Crystal, Space group, Method, Shear modulus [GPa], Young's modulus [GPa]
Ni₁₇Co₁₂, I4̄3m, r2SCAN meta-GGA, 64, 174
CuBC4N4, F-43m, r2SCAN meta-GGA, 3.9, 11.3
Al₂Ti₅CN₂, R3̄m, r2SCAN meta-GGA, 131, 312
OsTa₄, R3̄m, r2SCAN meta-GGA, 92, 244